Simulation summary

At the r2SCAN+rVV10 level, rock salt GaN with Ca on 16.7% of the cation sites and Sn on 16.7% of the cation sites (stress-free, one quasi-random Ga32Ca8Sn8N48 cell) shows an effective coordination number of nitrogen of 4.0 and an average bond distance of N to its bonded neighbors of 2.073 angstrom.
At the r2SCAN+rVV10//rev-vdW-DF2 level, cleavage of hydrogen from surface-bound CH3CH2CH2N(CH3)CH3, with CH3CHCH2N(CH3)CH3 and H both staying adsorbed, on Ni2Al3(10-11) terminated by aluminum (remark: not checked against measurements) shows a reaction energy for separately adsorbed reactants and products of -0.71 eV.